Relaxed structures from a DFT study of these cases:
- a 2-atom Cu cluster on bare monoclinic WO3(001)
- a single Cu adatom on bare monoclinic WO3(001)
- a 3-atom Cu cluster on bare monoclinic WO3(001)
- a 4-atom Cu cluster on bare monoclinic WO3(001)
- a 5-atom Cu cluster on bare monoclinic WO3(001)
- a 6-atom Cu cluster on bare monoclinic WO3(001)

They can include metastable forms and reference structures, such as a clean host or a free molecule. Learned potentials proposed many of the starting structures, and made any amorphous part.

A slab (CuO96W32, net moment 0.2 μB), relaxed in r2SCAN+rVV10 with the first 64 atoms held:
129
Lattice="10.4162 0 0 -0.0416 10.4161 0 0 0 34.3" pbc="T T F"
O 4.424 1.112 2
O 9.318 1.441 2.007
O 9.612 6.32 2
O 4.089 6.649 2.007
W 4.149 1.048 3.661
W 9.276 1.123 3.662
O 8.126 4.812 3.746
O 2.88 4.854 3.699
W 4.048 6.331 3.662
W 9.336 6.256 3.661
O 2.897 10.02 3.746
O 8.067 10.062 3.699
O 2.665 2.281 3.782
O 5.56 5.126 3.781
O 7.852 7.489 3.782
O 0.332 10.335 3.781
O 7.857 2.3 4.171
O 0.109 2.528 4.24
O 5.28 2.56 4.194
O 0.368 5.108 4.168
O 2.628 7.508 4.171
O 5.297 7.736 4.24
O 0.051 7.768 4.194
O 5.555 10.316 4.168
W 1.564 3.659 4.407
W 6.673 3.763 4.408
W 6.751 8.867 4.407
W 1.444 8.971 4.408
O 9.296 0.739 5.964
O 3.805 1.02 5.976
O 4.067 5.947 5.964
O 8.992 6.228 5.976
O 1.916 3.687 6.095
O 6.723 4.072 6.104
O 7.103 8.895 6.095
O 1.494 9.28 6.104
W 4.214 0.994 7.665
W 9.344 1.102 7.664
O 0.459 2.131 7.727
O 5.624 2.179 7.666
O 8.207 2.538 7.728
O 0.05 4.708 7.725
W 9.402 6.202 7.665
W 4.115 6.31 7.664
O 5.646 7.339 7.727
O 0.395 7.387 7.666
O 2.978 7.746 7.728
O 5.237 9.916 7.725
O 3.039 2.491 8.233
O 5.211 4.751 8.222
O 2.626 5.152 8.223
O 8.226 7.699 8.233
O -0.018 9.959 8.222
O 7.813 10.36 8.223
W 1.601 3.622 8.293
W 6.707 3.694 8.293
O 7.883 5.107 8.284
W 6.788 8.83 8.293
W 1.478 8.902 8.293
O 2.654 10.315 8.284
O 4.554 1.029 9.857
O 9.432 1.367 9.868
O 9.741 6.237 9.857
O 4.203 6.575 9.868
O 6.75 3.227 9.971
O 1.227 3.606 10.001
O 1.519 8.468 9.988
O 6.394 8.82 9.99
O 5.728 5.044 11.549
W 9.345 6.22 11.547
W 4.183 1.016 11.554
W 9.48 0.968 11.556
O 2.729 2.143 11.644
O 3.042 4.742 11.627
O 8.306 4.678 11.597
W 4.274 6.162 11.55
O 7.914 7.366 11.575
O 8.241 9.955 11.614
O 0.483 10.264 11.634
O 3.071 9.903 11.65
O 7.982 2.089 12.144
O 0.149 2.442 12.143
O 5.309 2.472 12.119
O 2.754 7.307 12.141
O 0.091 7.676 12.129
O 5.635 10.31 12.14
W 6.844 3.538 12.165
W 1.572 3.642 12.189
O 0.446 5.095 12.165
O 5.346 7.635 12.152
W 1.615 8.741 12.165
W 6.766 8.854 12.183
O 4.398 5.705 13.666
O 8.833 6.166 13.68
O 9.553 0.599 13.799
O 3.814 0.945 13.82
O 1.908 3.53 13.927
O 6.852 3.913 13.867
O 7.136 8.815 13.886
O 1.644 9.117 13.902
W 4.309 6.081 15.34
W 9.334 6.196 15.326
O 0.361 7.35 15.318
O 0.173 4.767 15.434
O 3.109 7.54 15.409
W 9.467 0.864 15.494
W 4.17 0.979 15.5
O 5.555 2.187 15.646
O 8.254 2.299 15.595
O 5.662 7.342 15.669
O 5.391 10.018 15.741
O 2.884 5.026 15.886
O 0.381 2.14 15.982
W 1.663 8.68 15.976
W 1.561 3.613 16.067
O 5.449 4.802 16.11
O 8.134 4.953 16.134
O 8.282 7.546 16.085
O 0.222 9.922 16.093
O 8.059 10.213 16.141
O 2.984 2.33 16.162
W 6.89 3.534 16.169
W 6.787 8.769 16.206
O 2.858 10.105 16.218
O 1.589 7.869 17.554
O 1.357 4.173 17.73
O 6.904 3.188 17.822
Cu 1.474 6.05 17.839
O 6.536 8.722 17.874

A slab (CuO96W32), relaxed in PBEsol with the first 64 atoms held:
129
Lattice="10.4162 0 0 -0.0416 10.4161 0 0 0 34.3" pbc="T T F"
O 4.424 1.112 2
O 9.318 1.441 2.007
O 9.612 6.32 2
O 4.089 6.649 2.007
W 4.149 1.048 3.661
W 9.276 1.123 3.662
O 8.126 4.812 3.746
O 2.88 4.854 3.699
W 4.048 6.331 3.662
W 9.336 6.256 3.661
O 2.897 10.02 3.746
O 8.067 10.062 3.699
O 2.665 2.281 3.782
O 5.56 5.126 3.781
O 7.852 7.489 3.782
O 0.332 10.335 3.781
O 7.857 2.3 4.171
O 0.109 2.528 4.24
O 5.28 2.56 4.194
O 0.368 5.108 4.168
O 2.628 7.508 4.171
O 5.297 7.736 4.24
O 0.051 7.768 4.194
O 5.555 10.316 4.168
W 1.564 3.659 4.407
W 6.673 3.763 4.408
W 6.751 8.867 4.407
W 1.444 8.971 4.408
O 9.296 0.739 5.964
O 3.805 1.02 5.976
O 4.067 5.947 5.964
O 8.992 6.228 5.976
O 1.916 3.687 6.095
O 6.723 4.072 6.104
O 7.103 8.895 6.095
O 1.494 9.28 6.104
W 4.214 0.994 7.665
W 9.344 1.102 7.664
O 0.459 2.131 7.727
O 5.624 2.179 7.666
O 8.207 2.538 7.728
O 0.05 4.708 7.725
W 9.402 6.202 7.665
W 4.115 6.31 7.664
O 5.646 7.339 7.727
O 0.395 7.387 7.666
O 2.978 7.746 7.728
O 5.237 9.916 7.725
O 3.039 2.491 8.233
O 5.211 4.751 8.222
O 2.626 5.152 8.223
O 8.226 7.699 8.233
O -0.018 9.959 8.222
O 7.813 10.36 8.223
W 1.601 3.622 8.293
W 6.707 3.694 8.293
O 7.883 5.107 8.284
W 6.788 8.83 8.293
W 1.478 8.902 8.293
O 2.654 10.315 8.284
O 4.554 1.029 9.857
O 9.432 1.367 9.868
O 9.741 6.237 9.857
O 4.203 6.575 9.868
O 6.746 3.255 9.982
O 1.264 3.605 10.013
O 1.516 8.504 10.001
O 6.428 8.822 10.001
W 4.224 1.011 11.571
W 9.459 1.014 11.573
O 8.291 4.706 11.624
O 5.712 5.055 11.595
W 4.255 6.21 11.57
W 9.385 6.213 11.565
O 7.944 7.387 11.628
O 2.757 2.163 11.705
O 3.045 4.768 11.691
O 3.057 9.937 11.69
O 8.246 9.98 11.667
O 0.465 10.274 11.696
O 7.989 2.124 12.125
O 0.161 2.452 12.129
O 5.325 2.472 12.119
O 0.448 5.089 12.149
O 2.767 7.346 12.128
O 0.112 7.671 12.135
O 5.36 7.654 12.13
O 5.641 10.31 12.121
W 1.604 3.63 12.212
W 6.827 3.585 12.184
W 1.6 8.788 12.188
W 6.802 8.845 12.203
O 4.434 5.812 13.691
O 8.874 6.161 13.699
O 9.55 0.701 13.847
O 3.881 0.951 13.87
O 6.843 3.896 13.902
O 7.101 8.825 13.923
O 1.64 9.103 13.943
O 1.863 3.532 13.969
W 4.314 6.133 15.379
W 9.332 6.2 15.362
O 0.335 7.394 15.375
O 0.188 4.809 15.501
O 3.083 7.545 15.472
W 9.469 0.92 15.554
W 4.176 0.982 15.567
O 8.223 2.313 15.708
O 5.536 2.222 15.769
O 5.636 7.396 15.773
O 5.417 10.057 15.845
O 2.911 5.011 15.862
W 1.636 8.699 16.021
O 0.362 2.195 16.067
W 1.585 3.645 16.116
O 8.261 7.548 16.116
O 0.238 9.974 16.135
O 2.963 2.332 16.204
O 5.456 4.85 16.15
O 8.132 4.965 16.156
O 8.088 10.216 16.184
W 6.863 3.565 16.252
W 6.811 8.795 16.286
O 2.867 10.11 16.25
O 1.568 7.887 17.61
O 1.412 4.242 17.783
O 6.887 3.28 17.923
Cu 1.482 6.09 17.918
O 6.599 8.751 17.968

A slab (CuO96W32), relaxed in rev-vdW-DF2 with the first 64 atoms held:
129
Lattice="10.4162 0 0 -0.0416 10.4161 0 0 0 34.3" pbc="T T F"
O 4.424 1.112 2
O 9.318 1.441 2.007
O 9.612 6.32 2
O 4.089 6.649 2.007
W 4.149 1.048 3.661
W 9.276 1.123 3.662
O 8.126 4.812 3.746
O 2.88 4.854 3.699
W 4.048 6.331 3.662
W 9.336 6.256 3.661
O 2.897 10.02 3.746
O 8.067 10.062 3.699
O 2.665 2.281 3.782
O 5.56 5.126 3.781
O 7.852 7.489 3.782
O 0.332 10.335 3.781
O 7.857 2.3 4.171
O 0.109 2.528 4.24
O 5.28 2.56 4.194
O 0.368 5.108 4.168
O 2.628 7.508 4.171
O 5.297 7.736 4.24
O 0.051 7.768 4.194
O 5.555 10.316 4.168
W 1.564 3.659 4.407
W 6.673 3.763 4.408
W 6.751 8.867 4.407
W 1.444 8.971 4.408
O 9.296 0.739 5.964
O 3.805 1.02 5.976
O 4.067 5.947 5.964
O 8.992 6.228 5.976
O 1.916 3.687 6.095
O 6.723 4.072 6.104
O 7.103 8.895 6.095
O 1.494 9.28 6.104
W 4.214 0.994 7.665
W 9.344 1.102 7.664
O 0.459 2.131 7.727
O 5.624 2.179 7.666
O 8.207 2.538 7.728
O 0.05 4.708 7.725
W 9.402 6.202 7.665
W 4.115 6.31 7.664
O 5.646 7.339 7.727
O 0.395 7.387 7.666
O 2.978 7.746 7.728
O 5.237 9.916 7.725
O 3.039 2.491 8.233
O 5.211 4.751 8.222
O 2.626 5.152 8.223
O 8.226 7.699 8.233
O -0.018 9.959 8.222
O 7.813 10.36 8.223
W 1.601 3.622 8.293
W 6.707 3.694 8.293
O 7.883 5.107 8.284
W 6.788 8.83 8.293
W 1.478 8.902 8.293
O 2.654 10.315 8.284
O 4.554 1.029 9.857
O 9.432 1.367 9.868
O 9.741 6.237 9.857
O 4.203 6.575 9.868
O 6.748 3.229 9.985
O 1.233 3.603 10.016
O 1.516 8.474 10.004
O 6.398 8.818 10.005
W 4.205 1.006 11.573
W 9.47 0.979 11.571
O 8.341 4.647 11.629
O 5.759 5.075 11.577
W 4.266 6.174 11.568
W 9.369 6.208 11.567
O 7.895 7.33 11.61
O 8.278 9.922 11.631
O 2.706 2.106 11.679
O 3.077 4.71 11.659
O 3.104 9.874 11.683
O 0.513 10.297 11.674
O 5.281 2.501 12.14
O 7.952 2.057 12.163
O 0.115 2.469 12.169
W 1.586 3.622 12.223
W 6.84 3.552 12.196
O 0.483 5.119 12.186
O 2.73 7.281 12.161
O 0.067 7.7 12.154
O 5.32 7.664 12.18
W 1.612 8.756 12.2
W 6.785 8.84 12.213
O 5.673 10.338 12.155
O 4.426 5.717 13.703
O 8.844 6.15 13.723
O 9.557 0.608 13.853
O 3.831 0.928 13.873
O 6.853 3.911 13.912
O 7.149 8.814 13.928
O 1.902 3.501 13.974
O 1.653 9.11 13.954
W 4.325 6.086 15.39
W 9.347 6.177 15.381
O 0.406 7.309 15.366
O 0.152 4.721 15.506
O 3.151 7.56 15.483
W 9.474 0.872 15.559
W 4.183 0.957 15.567
O 5.592 2.154 15.72
O 8.281 2.329 15.663
O 5.718 7.307 15.729
O 5.386 9.976 15.818
O 2.862 5.035 15.894
W 1.66 8.667 16.048
O 0.416 2.106 16.073
W 1.586 3.61 16.143
O 3.022 2.342 16.237
O 5.418 4.771 16.198
O 8.107 4.981 16.211
O 8.336 7.571 16.155
O 0.202 9.884 16.157
O 8.047 10.239 16.234
W 6.886 3.53 16.26
W 6.815 8.757 16.297
O 2.844 10.118 16.294
O 1.592 7.859 17.644
O 1.391 4.182 17.821
O 6.917 3.179 17.926
Cu 1.478 6.051 18.015
O 6.552 8.69 17.977

A slab (Cu2O96W32), relaxed in r2SCAN+rVV10 with the first 64 atoms held:
130
Lattice="10.4162 0 0 -0.0416 10.4161 0 0 0 34.3" pbc="T T F"
O 4.424 1.112 2
O 9.318 1.441 2.007
O 9.612 6.32 2
O 4.089 6.649 2.007
W 4.149 1.048 3.661
W 9.276 1.123 3.662
O 8.126 4.812 3.746
O 2.88 4.854 3.699
W 4.048 6.331 3.662
W 9.336 6.256 3.661
O 2.897 10.02 3.746
O 8.067 10.062 3.699
O 2.665 2.281 3.782
O 5.56 5.126 3.781
O 7.852 7.489 3.782
O 0.332 10.335 3.781
O 7.857 2.3 4.171
O 0.109 2.528 4.24
O 5.28 2.56 4.194
O 0.368 5.108 4.168
O 2.628 7.508 4.171
O 5.297 7.736 4.24
O 0.051 7.768 4.194
O 5.555 10.316 4.168
W 1.564 3.659 4.407
W 6.673 3.763 4.408
W 6.751 8.867 4.407
W 1.444 8.971 4.408
O 9.296 0.739 5.964
O 3.805 1.02 5.976
O 4.067 5.947 5.964
O 8.992 6.228 5.976
O 1.916 3.687 6.095
O 6.723 4.072 6.104
O 7.103 8.895 6.095
O 1.494 9.28 6.104
W 4.214 0.994 7.665
W 9.344 1.102 7.664
O 0.459 2.131 7.727
O 5.624 2.179 7.666
O 8.207 2.538 7.728
O 0.05 4.708 7.725
W 9.402 6.202 7.665
W 4.115 6.31 7.664
O 5.646 7.339 7.727
O 0.395 7.387 7.666
O 2.978 7.746 7.728
O 5.237 9.916 7.725
O 3.039 2.491 8.233
O 5.211 4.751 8.222
O 2.626 5.152 8.223
O 8.226 7.699 8.233
O -0.018 9.959 8.222
O 7.813 10.36 8.223
W 1.601 3.622 8.293
W 6.707 3.694 8.293
O 7.883 5.107 8.284
W 6.788 8.83 8.293
W 1.478 8.902 8.293
O 2.654 10.315 8.284
O 4.554 1.029 9.857
O 9.432 1.367 9.868
O 9.741 6.237 9.857
O 4.203 6.575 9.868
O 6.736 3.228 9.972
O 1.209 3.603 10.002
O 1.509 8.455 9.985
O 6.364 8.82 9.983
W 9.47 0.899 11.544
W 4.14 0.987 11.549
W 4.267 6.105 11.542
W 9.285 6.202 11.536
O 7.894 7.364 11.513
O 8.249 9.926 11.539
O 2.73 2.14 11.61
O 3.052 4.721 11.553
O 8.319 4.652 11.557
O 5.765 5.073 11.556
O 3.093 9.877 11.603
O 0.521 10.289 11.601
O 7.983 2.08 12.126
O 5.296 2.489 12.139
O 2.747 7.294 12.131
O 0.063 7.686 12.141
O 5.67 10.349 12.135
O 0.144 2.449 12.159
W 6.828 3.49 12.176
W 1.521 3.638 12.152
O 0.471 5.12 12.157
O 5.319 7.644 12.17
W 1.592 8.693 12.154
W 6.708 8.843 12.162
O 4.333 5.668 13.648
O 8.757 6.157 13.628
O 9.498 0.556 13.72
O 3.8 0.922 13.779
O 7.162 8.807 13.834
O 1.965 3.547 13.883
O 6.899 3.89 13.871
O 1.662 9.13 13.862
O 0.292 4.908 15.23
O 0.218 7.507 15.238
W 4.299 6.09 15.324
W 9.328 6.22 15.262
W 9.454 0.847 15.423
O 2.959 7.412 15.395
W 4.131 0.931 15.472
O 5.538 7.447 15.572
O 0.293 2.249 15.732
O 8.136 2.179 15.653
O 5.441 2.264 15.695
O 5.466 10.105 15.695
W 1.591 3.617 15.929
O 2.969 4.934 16.023
W 1.616 8.666 15.972
O 2.868 2.253 16.128
O 5.556 4.896 16.073
O 8.147 7.419 16.067
O 0.29 10.033 16.072
O 8.143 10.09 16.111
W 6.819 3.47 16.196
O 8.289 4.842 16.237
W 6.769 8.773 16.201
O 2.931 10.007 16.193
Cu 9.629 4.38 17.457
O 1.47 7.868 17.55
O 1.071 4.144 17.648
Cu 1.244 6.044 17.731
O 6.856 3.206 17.87
O 6.487 8.732 17.864

A slab (Cu2O96W32), relaxed in r2SCAN+rVV10 with the first 64 atoms held:
130
Lattice="10.4162 0 0 -0.0416 10.4161 0 0 0 34.3" pbc="T T F"
O 4.424 1.112 2
O 9.318 1.441 2.007
O 9.612 6.32 2
O 4.089 6.649 2.007
W 4.149 1.048 3.661
W 9.276 1.123 3.662
O 8.126 4.812 3.746
O 2.88 4.854 3.699
W 4.048 6.331 3.662
W 9.336 6.256 3.661
O 2.897 10.02 3.746
O 8.067 10.062 3.699
O 2.665 2.281 3.782
O 5.56 5.126 3.781
O 7.852 7.489 3.782
O 0.332 10.335 3.781
O 7.857 2.3 4.171
O 0.109 2.528 4.24
O 5.28 2.56 4.194
O 0.368 5.108 4.168
O 2.628 7.508 4.171
O 5.297 7.736 4.24
O 0.051 7.768 4.194
O 5.555 10.316 4.168
W 1.564 3.659 4.407
W 6.673 3.763 4.408
W 6.751 8.867 4.407
W 1.444 8.971 4.408
O 9.296 0.739 5.964
O 3.805 1.02 5.976
O 4.067 5.947 5.964
O 8.992 6.228 5.976
O 1.916 3.687 6.095
O 6.723 4.072 6.104
O 7.103 8.895 6.095
O 1.494 9.28 6.104
W 4.214 0.994 7.665
W 9.344 1.102 7.664
O 0.459 2.131 7.727
O 5.624 2.179 7.666
O 8.207 2.538 7.728
O 0.05 4.708 7.725
W 9.402 6.202 7.665
W 4.115 6.31 7.664
O 5.646 7.339 7.727
O 0.395 7.387 7.666
O 2.978 7.746 7.728
O 5.237 9.916 7.725
O 3.039 2.491 8.233
O 5.211 4.751 8.222
O 2.626 5.152 8.223
O 8.226 7.699 8.233
O -0.018 9.959 8.222
O 7.813 10.36 8.223
W 1.601 3.622 8.293
W 6.707 3.694 8.293
O 7.883 5.107 8.284
W 6.788 8.83 8.293
W 1.478 8.902 8.293
O 2.654 10.315 8.284
O 4.554 1.029 9.857
O 9.432 1.367 9.868
O 9.741 6.237 9.857
O 4.203 6.575 9.868
O 6.741 3.22 9.97
O 1.22 3.613 10
O 1.514 8.463 9.99
O 6.387 8.825 9.988
W 9.483 0.906 11.547
W 4.133 0.994 11.548
O 8.326 4.642 11.548
O 5.772 5.066 11.523
W 4.285 6.102 11.54
W 9.285 6.192 11.537
O 7.898 7.36 11.536
O 2.715 2.131 11.604
O 3.067 4.721 11.594
O 3.101 9.869 11.609
O 8.26 9.925 11.565
O 0.532 10.289 11.605
O 7.975 2.066 12.138
O 0.126 2.46 12.132
O 5.282 2.489 12.12
O 2.744 7.287 12.121
O 0.071 7.698 12.131
W 1.6 8.685 12.137
O 5.67 10.347 12.144
W 6.826 3.479 12.154
W 1.52 3.64 12.173
O 0.468 5.13 12.168
O 5.328 7.655 12.151
W 6.719 8.853 12.182
O 8.777 6.157 13.633
O 9.543 0.576 13.724
O 4.404 5.747 13.654
O 3.804 0.934 13.787
O 6.847 3.916 13.833
O 1.922 3.505 13.882
O 7.156 8.806 13.865
O 1.694 9.108 13.874
O 0.358 7.369 15.142
O 0.199 4.782 15.333
W 9.35 6.125 15.267
W 9.457 0.876 15.425
W 4.341 6.062 15.351
W 4.143 0.982 15.479
O 8.211 2.266 15.534
O 5.521 2.212 15.615
O 5.694 7.364 15.634
O 3.091 7.485 15.589
O 2.912 4.966 15.839
O 5.394 10.043 15.788
O 0.358 2.155 15.868
W 1.641 8.666 15.883
W 1.579 3.604 16.049
O 0.21 9.929 16.038
O 5.47 4.82 16.137
O 8.141 4.929 16.065
O 8.079 10.193 16.143
O 2.959 2.294 16.186
W 6.877 3.497 16.16
O 8.347 7.524 16.233
W 6.761 8.801 16.235
O 2.838 10.069 16.157
Cu 9.783 7.901 17.383
O 1.283 7.909 17.563
O 1.266 4.18 17.69
O 6.933 3.156 17.813
Cu 1.226 6.051 17.758
O 6.526 8.738 17.907

A slab (Cu2O96W32, net moment 0.4 μB), relaxed in r2SCAN+rVV10 with the first 64 atoms held:
130
Lattice="10.4162 0 0 -0.0416 10.4161 0 0 0 34.3" pbc="T T F"
O 4.424 1.112 2
O 9.318 1.441 2.007
O 9.612 6.32 2
O 4.089 6.649 2.007
W 4.149 1.048 3.661
W 9.276 1.123 3.662
O 8.126 4.812 3.746
O 2.88 4.854 3.699
W 4.048 6.331 3.662
W 9.336 6.256 3.661
O 2.897 10.02 3.746
O 8.067 10.062 3.699
O 2.665 2.281 3.782
O 5.56 5.126 3.781
O 7.852 7.489 3.782
O 0.332 10.335 3.781
O 7.857 2.3 4.171
O 0.109 2.528 4.24
O 5.28 2.56 4.194
O 0.368 5.108 4.168
O 2.628 7.508 4.171
O 5.297 7.736 4.24
O 0.051 7.768 4.194
O 5.555 10.316 4.168
W 1.564 3.659 4.407
W 6.673 3.763 4.408
W 6.751 8.867 4.407
W 1.444 8.971 4.408
O 9.296 0.739 5.964
O 3.805 1.02 5.976
O 4.067 5.947 5.964
O 8.992 6.228 5.976
O 1.916 3.687 6.095
O 6.723 4.072 6.104
O 7.103 8.895 6.095
O 1.494 9.28 6.104
W 4.214 0.994 7.665
W 9.344 1.102 7.664
O 0.459 2.131 7.727
O 5.624 2.179 7.666
O 8.207 2.538 7.728
O 0.05 4.708 7.725
W 9.402 6.202 7.665
W 4.115 6.31 7.664
O 5.646 7.339 7.727
O 0.395 7.387 7.666
O 2.978 7.746 7.728
O 5.237 9.916 7.725
O 3.039 2.491 8.233
O 5.211 4.751 8.222
O 2.626 5.152 8.223
O 8.226 7.699 8.233
O -0.018 9.959 8.222
O 7.813 10.36 8.223
W 1.601 3.622 8.293
W 6.707 3.694 8.293
O 7.883 5.107 8.284
W 6.788 8.83 8.293
W 1.478 8.902 8.293
O 2.654 10.315 8.284
O 4.554 1.029 9.857
O 9.432 1.367 9.868
O 9.741 6.237 9.857
O 4.203 6.575 9.868
O 6.743 3.236 9.981
O 1.223 3.603 10.022
O 1.515 8.465 9.997
O 6.38 8.822 9.994
W 9.464 0.962 11.549
W 9.333 6.226 11.54
O 7.899 7.366 11.541
W 4.193 1.009 11.551
O 2.729 2.137 11.641
O 3.031 4.737 11.61
O 8.295 4.676 11.59
O 5.715 5.042 11.578
W 4.27 6.176 11.55
O 3.067 9.899 11.641
O 8.229 9.952 11.584
O 0.471 10.256 11.628
O 7.979 2.087 12.135
O 5.31 2.466 12.132
W 1.567 3.64 12.108
O 2.745 7.301 12.135
O 0.08 7.664 12.14
W 1.609 8.745 12.133
O 5.628 10.305 12.147
O 0.157 2.428 12.165
W 6.843 3.542 12.166
O 0.434 5.078 12.16
O 5.336 7.627 12.17
W 6.767 8.848 12.162
O 8.73 6.159 13.649
O 4.335 5.663 13.674
O 9.493 0.548 13.761
O 3.79 0.935 13.812
O 1.96 3.538 13.912
O 6.877 3.898 13.884
O 7.156 8.803 13.863
O 1.648 9.141 13.879
O 0.295 4.936 15.205
O 0.185 7.534 15.221
W 4.282 6.109 15.333
W 9.337 6.224 15.26
W 9.445 0.867 15.445
O 2.947 7.418 15.354
W 4.145 0.933 15.487
O 8.134 2.202 15.62
O 5.517 7.461 15.603
O 5.442 2.279 15.7
O 5.488 10.115 15.681
O 0.288 2.258 15.761
W 1.62 3.601 15.854
W 1.614 8.705 15.922
O 2.985 4.934 16.046
O 5.571 4.927 16.09
O 8.138 7.417 16.087
O 0.303 10.065 16.093
O 2.879 2.248 16.153
W 6.812 3.499 16.164
O 8.3 4.841 16.236
W 6.783 8.776 16.187
O 2.948 10.002 16.204
O 8.146 10.107 16.153
Cu 9.638 4.418 17.472
O 1.464 7.861 17.481
O 1.07 4.158 17.58
Cu 1.241 6.045 17.69
O 6.866 3.211 17.836
O 6.474 8.741 17.848

A slab (Cu2O96W32, net moment 0.9 μB), relaxed in r2SCAN+rVV10 with the first 64 atoms held:
130
Lattice="10.4162 0 0 -0.0416 10.4161 0 0 0 34.3" pbc="T T F"
O 4.424 1.112 2
O 9.318 1.441 2.007
O 9.612 6.32 2
O 4.089 6.649 2.007
W 4.149 1.048 3.661
W 9.276 1.123 3.662
O 8.126 4.812 3.746
O 2.88 4.854 3.699
W 4.048 6.331 3.662
W 9.336 6.256 3.661
O 2.897 10.02 3.746
O 8.067 10.062 3.699
O 2.665 2.281 3.782
O 5.56 5.126 3.781
O 7.852 7.489 3.782
O 0.332 10.335 3.781
O 7.857 2.3 4.171
O 0.109 2.528 4.24
O 5.28 2.56 4.194
O 0.368 5.108 4.168
O 2.628 7.508 4.171
O 5.297 7.736 4.24
O 0.051 7.768 4.194
O 5.555 10.316 4.168
W 1.564 3.659 4.407
W 6.673 3.763 4.408
W 6.751 8.867 4.407
W 1.444 8.971 4.408
O 9.296 0.739 5.964
O 3.805 1.02 5.976
O 4.067 5.947 5.964
O 8.992 6.228 5.976
O 1.916 3.687 6.095
O 6.723 4.072 6.104
O 7.103 8.895 6.095
O 1.494 9.28 6.104
W 4.214 0.994 7.665
W 9.344 1.102 7.664
O 0.459 2.131 7.727
O 5.624 2.179 7.666
O 8.207 2.538 7.728
O 0.05 4.708 7.725
W 9.402 6.202 7.665
W 4.115 6.31 7.664
O 5.646 7.339 7.727
O 0.395 7.387 7.666
O 2.978 7.746 7.728
O 5.237 9.916 7.725
O 3.039 2.491 8.233
O 5.211 4.751 8.222
O 2.626 5.152 8.223
O 8.226 7.699 8.233
O -0.018 9.959 8.222
O 7.813 10.36 8.223
W 1.601 3.622 8.293
W 6.707 3.694 8.293
O 7.883 5.107 8.284
W 6.788 8.83 8.293
W 1.478 8.902 8.293
O 2.654 10.315 8.284
O 4.554 1.029 9.857
O 9.432 1.367 9.868
O 9.741 6.237 9.857
O 4.203 6.575 9.868
O 6.746 3.228 9.979
O 1.23 3.611 10.015
O 1.521 8.468 10.009
O 6.392 8.826 9.998
W 4.281 6.171 11.547
W 9.333 6.213 11.54
W 4.19 1.019 11.55
W 9.469 0.977 11.553
O 2.724 2.135 11.635
O 3.044 4.744 11.632
O 8.302 4.67 11.586
O 5.725 5.046 11.555
O 7.906 7.366 11.556
O 8.237 9.952 11.605
O 0.483 10.262 11.639
O 3.072 9.897 11.657
O 7.973 2.083 12.139
O 0.146 2.437 12.148
O 5.3 2.471 12.118
O 2.741 7.303 12.131
O 0.084 7.677 12.131
W 1.606 8.736 12.088
W 6.839 3.538 12.151
W 1.573 3.644 12.151
O 0.434 5.092 12.172
O 5.34 7.635 12.157
W 6.773 8.855 12.175
O 5.631 10.309 12.154
O 4.392 5.719 13.682
O 8.74 6.18 13.654
O 9.518 0.561 13.758
O 3.801 0.963 13.827
O 1.934 3.52 13.906
O 6.838 3.907 13.858
O 7.15 8.799 13.887
O 1.668 9.121 13.895
O 0.38 7.321 15.135
O 0.138 4.729 15.267
W 9.361 6.131 15.261
W 9.456 0.858 15.447
W 4.331 6.045 15.364
W 4.16 0.997 15.501
O 3.143 7.551 15.533
O 8.27 2.315 15.56
O 5.58 2.165 15.657
O 5.718 7.312 15.663
W 1.684 8.701 15.805
O 5.368 9.996 15.755
O 0.396 2.107 15.877
O 2.863 5.043 15.866
W 1.568 3.585 15.972
O 5.437 4.77 16.128
O 8.115 4.976 16.101
O 0.182 9.908 16.052
O 8.035 10.23 16.145
O 3.002 2.348 16.177
W 6.904 3.51 16.157
O 8.375 7.57 16.217
W 6.756 8.789 16.2
O 2.824 10.118 16.19
Cu 9.821 7.907 17.371
O 1.316 7.911 17.487
O 1.222 4.196 17.602
Cu 1.207 6.063 17.701
O 6.952 3.178 17.814
O 6.522 8.735 17.875
